DFT results

Within DFT-PBEsol, orthorhombic Ag1 Au5 Ti2 [Cmmm, no. 65] (remark: doubtful: the cell and its end members may not have kept one structure) is found to have an alloy formation enthalpy from the I4/mmm parent compounds TiAu3 and TiAg3 of -30.82 meV atom⁻¹.